Task: estimate the r2SCANh result for Sr15LaTi7IrO32 (Pm).
Answer: enthalpy of formation -3.26 eV atom⁻¹

Q: What does r2SCAN+U give for monoclinic CaMnP4O12 (C2/c, #15)?
A: The calculated smallest direct gap is 4.95 eV.

Task: estimate the r2SCAN meta-GGA result for CsPd4Se2Cl4 (P-42m).
Answer: modulus of rigidity (G) 8 GPa and Young's modulus (Y) 23 GPa

Q: What does r2SCAN meta-GGA give for Zr$_{4}$HfGe$_{3}$ (#140)?
A: The net magnetization is 0.00 μ_B/atom.